| Crystal | Space group | System | Functional | Remark | Result |
|---|---|---|---|---|---|
| indium zinc oxide (amorphous, 1 In per 1 Zn) | - | O atom (bonded to 3 In and 1 Zn; 3.94 Å from the defect) at interstitial H (charge -1; as a hydroxyl; nearest metals In at 2.5 Å, In at 2.5 Å, In at 2.7 Å, Zn at 2.8 Å and In at 2.9 Å) | r2SCAN | not checked against measurements; a learned potential made the glass; it may ionize in a larger cell; metals trap two of the electrons, and in HSE06 such forms are almost never as stable as charge +1; without the cell's charged background, about 0.2 eV higher per unit of positive charge; with the core hole its sign may differ | initial-state chemical shift of the O 1s binding energy from its mean in the defect-free film 0.17 eV; initial-state O 1s core-level binding energy shift relative to the same atom in the defect-free structure -0.16 eV |
| unpassivated clean GaAs(110) surface | - | reaction As(CH3)3(g) → As(CH3)2* + CH3* (dissociative adsorption; As(CH3)2 goes to the As atom and CH3 to the Ga atom) at two bonded surface atoms (bare Ga and bare As), 1.35 nm² surface cell | transition-state theory on HSE06-D3(BJ)//r2SCAN+rVV10 | r2SCAN+rVV10 missed its lab check on barriers; a higher saddle may lie on the way; a lower path may exist | common logarithm of the barrier-crossing frequency per free site, in s⁻¹, from the gas at 1 Torr and 400 °C -8.9; common logarithm of the barrier-crossing frequency per free site, in s⁻¹, from the gas at 1 Torr and 550 °C -7.0; common logarithm of the barrier-crossing frequency per free site, in s⁻¹, from the gas at 1 Torr and 700 °C -5.7; log10[k(400 °C)/s⁻¹], starting from the adsorbed state -6.6; log10[k(550 °C)/s⁻¹], starting from the adsorbed state -3.0; log10[k(700 °C)/s⁻¹], starting from the adsorbed state -0.5 |
| amorphous In-Ga-Zn oxide (In:Ga:Zn = 1:4:1) | - | O atom (bonded to 2 Ga and 1 Zn; to 1 In and 2 Ga without the defect; 1.70 Å from the defect) at interstitial H (charge -1; as a hydroxyl; nearest metals Ga at 2.4 Å, In at 2.4 Å, Ga at 2.5 Å, Zn at 2.6 Å and Ga at 2.7 Å) | LAK on r2SCAN geometries | such values missed their lab check; a learned potential made the glass; metals trap two of the electrons, and in HSE06 such forms are almost never as stable as charge +1 | C_Q(¹⁷O) 3.18 MHz |
| F_O in a-InGaZnO4 | - | threefold O site in the pristine host with Ga at 1.83 Å and Zn at 1.93 and 1.96 Å, E_F = E_C, ½F2 and ½O2 as references | HISS | a learned potential made the glass; not checked against measurements; one site in one model; includes a lasting rearrangement of the glass | charged-state formation energy (q = +1) -1.06 eV |
| H-covered ZrN(100) at a coverage of 14.3 H atoms/nm², starting from the clean surface | - | reaction H(g) → H(surface), 0.84 nm² surface cell | rev-vdW-DF2//r2SCAN+rVV10 | not checked against measurements; a rebuilt layer, which a real surface needn't reach | integral reaction energy at this coverage, averaged from zero coverage -2.46 eV |
| gas-phase abstraction Cu(P(CH3)3)(acac) + Cl → Cu(P(CH2)(CH3)2)(acac) + HCl | - | acac: acetylacetonate | ωB97X-D3(BJ) | - | d(C-H) for the reacting bond of reactant 1 1.10 Å; Mayer bond order in reactant 1 of the C–H bond involved in the reaction 0.94; Hirshfeld charge of Cu in the first reactant 0.29 e; first-reactant Hirshfeld net charge on the reacting C -0.17 e |
| volume diffusion of rhenium in molybdenum | - | - | PBEsol | the same calculation in r2SCAN missed its lab check | Re_Mo–V_Mo pair migration barrier 1.49 eV |
| interstitial O in non-crystalline In2O3 | - | site hosting a peroxo group at defect charge 0, one O bound to two In (2.16, 2.22 Å) and the other to three In (2.11, 2.33, 2.53 Å) | DD-PBE0 | a learned potential made the glass; not checked against measurements, and a related check on crystals missed; a single hole may be bound too weakly; one site in one model | (0/1-) CTL below the CBM 0.65 eV; (1-/2-) CTL below the CBM 1.27 eV; (0/1-) CTL above the VBM 2.00 eV; (1-/2-) CTL above the VBM 1.39 eV |
| a-In–Ga–Zn–O with cation ratio In:Ga:Zn = 2:1:1 | - | O atom (bonded to 2 In and 1 Ga; 3.75 Å from the defect) at an O vacancy holding one H (charge -1; as H on metal; the missing O was bonded to 2 In and 1 Ga; nearest metals In at 2.0 Å, In at 2.1 Å, Ga at 2.1 Å, Zn at 2.7 Å and Zn at 3.2 Å) | HSE06 on r2SCAN geometries | such values missed their lab check; a learned potential made the glass; it may ionize in a larger cell; metals trap two of the electrons, and in HSE06 such forms are almost never as stable as charge +1 | C_Q(¹⁷O) 5.35 MHz |
| bond cleavage in SiH2I2* giving SiH2I* + I* on Si-terminated C54-TiSi2(111) after preadsorption of 10.3 Cl atoms nm⁻² | - | surface cell area 1.36 nm² | optB88-vdW//rev-vdW-DF2 | the same calculation in rev-vdW-DF2 missed its lab check on clean surfaces' barriers; the surface itself rearranges; the layer rearranges into a lower form than its reference; the layer has a lower arrangement that the search missed; the barrier may be too high, as the path starts above the reactants' lowest state; counts from the reactant's rearranged layer; the top may be too high, as its layer is in a higher form than the reactant's; may include a further rebuilding of the surface; no saddle was found on the path | barrier along the proposed path, relative to the adsorbed reactant 2.39 eV |
| wurtzite AlN | P63mc | Hf on Al's site next to Hf on Al's site, charge +1, spin 1/2, about Cs symmetry, nucleus: N with 2 Al at 1.85 to 1.87 Å and 2 Hf at 2.05 Å, 2.05 Å from the atom with the most spin | r2SCAN on HSE06 geometries | in a test radical the isotropic part was over 25% off the all-electron value | isotropic hyperfine parameter A_iso of ¹⁴N 3.43 MHz; dipolar hyperfine coupling T of ¹⁴N (A∥ = A_iso + 2T) 2.56 MHz |
| 3C-SiC | F-43m | B on C's site next to B on C's site, 3C polytype, charge +1, spin 1/2, about Cs symmetry, nucleus: C with 4 Si at 1.85 to 1.89 Å, 3.01 Å from the atom with the most spin | HSE06 | probably depends on the cell's size | ¹³C Fermi contact term a 5.29 MHz; ¹³C anisotropic hyperfine parameter b (A∥ = a + 2b) 3.78 MHz; net spin within the atom's Voronoi cell 0.036 electrons; integrated s spin density inside the atomic PAW sphere 0.001 electrons; local p-channel spin population (PAW-sphere projection) 0.023 electrons |
| WCl_ad on the Si-terminated (112) facet of tetragonal WSi2 in the presence of 12.1 preadsorbed silicon atoms per nm² | - | surface cell area 1.24 nm² | optB88-vdW//rev-vdW-DF2 | the same calculation in rev-vdW-DF2 missed its lab check on clean surfaces | energy of formation from W(s), HCl(g) and H2(g) -0.82 eV; change in adsorption energy relative to the clean surface (positive = weaker binding) 0.29 eV |
| Ru2Al3 | I4/mmm, #139 | substitutional Au on the Al site, lowest of the nonequivalent sites, elemental-reference or zero-vacancy-energy bounds for the rich limits, equilibrium with other compounds disregarded | optB86b-vdW on r2SCAN geometries | not checked against measurements | defect formation energy of dissolved Au, Ru-rich chemical potentials, bulk Au reference 0.94 eV; defect formation energy of dissolved Au, Al-rich chemical potentials, bulk Au reference 2.05 eV |
| Ti on the Si site at the coincidence interface between tetragonal WSi2(110) and N-terminated TiN(111) | - | solute coverage 1 atom per 0.71 nm², 4:9 coincidence cell, 0.2° rotation, TiN strained 1.2% and 0.4% | r2SCAN | this method missed its lab check; an idealized interface, with no sites tried inside the TiN; the fracture surfaces are metastable | Rice-Wang change in work of separation per solute atom, solute on the WSi2 fracture surface (negative if embrittling) 0.11 eV; change in Griffith work of interfacial separation due to the solute, per unit area, solute on the WSi2 free surface after cleavage 0.02 J m⁻² |
| zinc-blende GaP | F-43m, #216 | substitutional F on the P site, defect charge +2, F relaxes away from the ideal site | HSE06 (partly with r2SCAN force constants) + T-matrix | not checked against measurements; the defect's scattering is probably a little low; a charged defect's resonance can depend on the cell's size | frequency of the lowest phonon-scattering resonance, sharp or broad, determined from scattering phase shifts 2.6 THz |
| reaction Hf(cyclo[CCHCHCHCH])(NH)Cl* → Hf(NH)Cl* + cyclo[CCHCHCHCH]* on Hf/N-terminated HfN(100) | - | - | harmonic transition-state theory on rev-vdW-DF2 | this method missed its lab check on barriers; the saddle has no imaginary mode on a rigid slab; a much lower path may exist; DFT didn't follow the whole path | log10 of the forward rate coefficient in s⁻¹ at 200 °C -11.7; log10 of the forward rate coefficient in s⁻¹ at 300 °C -7.3; log10 of the forward rate coefficient in s⁻¹ at 400 °C -4.2; common logarithm of the rate constant of the back reaction in s⁻¹ per site, at 300 °C and unit coverages 1.9 |
| OH-modified Si(111) with one Si–OH bond at every surface Si atom | - | band of the Si-O stretch of OH bonded to Si (4 modes per cell) at the reacting site after the step O-H* + MoO2Cl2 → O-MoO2Cl* + HCl, cell area 1.2 nm² | r2SCAN+rVV10 | an idealized termination; the product may have lower forms | average length of the bonds undergoing the stretching vibration 1.661 Å; Cartesian IFC between the bonded atoms in the bond direction 23.7 eV/Å² |
| HfF4(-111) | - | ligand transfer F* + Hhfac → hfac* + HF, which hands hfac to a top Hf atom (originally bonded to 6 F), 1.78 nm² surface cell | RPBE//r2SCAN+rVV10 | not checked against measurements | energy of the most stable bound configuration located relative to reactants at infinite separation 0.38 eV; ΔE from the most strongly bound state found to the isolated products 0.17 eV |
| rhombohedral LiNbO3 | R3c, #161 | interstitial N atom | DD-RSH-CAM | a lower state may be missing; this method missed its lab check | (1-/3-) CTL below the CBM 1.06 eV |
| single Zr adatom on monolayer h-BN | - | - | transition-state theory on HSE06//r2SCAN+rVV10 with r2SCAN+rVV10's prefactor | the same calculation in r2SCAN+rVV10 missed its lab check on barriers | hopping rate per path in the easiest direction at 25 °C 4.7e+08 s⁻¹; hopping rate per path in the easiest direction at 100 °C 2.7e+09 s⁻¹; hopping rate per path in the easiest direction at 250 °C 2e+10 s⁻¹; hopping rate per path in the easiest direction at 400 °C 6.1e+10 s⁻¹ |
| Si0.5Ge0.5(100) bearing OH at the Si end and H at the Ge end of each dimer, zigzagging along the dimer row | - | band of the symmetric Hf-N stretch of N bonded to two C and Hf (mixed with the rock of CH3 bonded to N; symmetric N-C stretch of CH3 bonded to N; one mode per cell) at the reacting site after the step O-H* + Hf(NMe2)4 → O-Hf(NMe2)3* + HNMe2, cell area 1.2 nm² | PBEsol | not checked against measurements; one random arrangement of the alloy; the product may have lower forms; rough, from few k-points | in-plane infrared intensity I_x + I_y per cell 5.9 km/mol |
| an O vacancy with added 2 F near the interface of Al2O3 on 4H-SiC(0001) | - | 0.8 Å into the amorphous Al2O3 from interface 1, the Si face, (0001), of 4H-SiC against Al2O3 | r2SCAN | one site in one model; includes a wider rearrangement of the stack; not checked against measurements | binding energy (positive if bound) relative to 2 separate atoms of interstitial F 2.8 Å into the amorphous Al2O3 (Fermi level at mid-gap of 4H-SiC) 1.52 eV; binding energy (positive if bound) relative to 2 separate atoms of interstitial F 2.8 Å into the amorphous Al2O3 (Fermi level at the CBM of 4H-SiC) -1.08 eV |
| the reaction Ti(N(CH3)2)2Cl2* → Ti(N(CH3)2)Cl2* + N(CH3)2* on Al-terminated Al3Ti(110) precovered with 5.0 C2H5 per nm² | - | 1.4 nm² cell | optB88-vdW//rev-vdW-DF2 | the same calculation in rev-vdW-DF2 missed its lab check on clean surfaces' barriers; the barrier may be too high, as the path starts above the reactants' lowest state; the saddle has no imaginary mode on a rigid slab; the program warned about an electronic state; the layer rearranges into a higher form than its reference, and a lower one may exist; it binds differently on the clean surface | ΔΔE_TS (covered − clean, each vs. gas phase) 3.27 eV |